First-principles data

Within rev-vdW-DF2, *MoF6 → *MoF5 + *F on Mo(110) predosed with boron to 23.2 atoms nm⁻² (lateral cell area: 1.12 nm²) (remark: this method missed its lab check on clean surfaces' barriers; only an estimate, as no saddle converged) is found to have an energy of the activated complex relative to the reactant in the gas phase of -0.65 eV.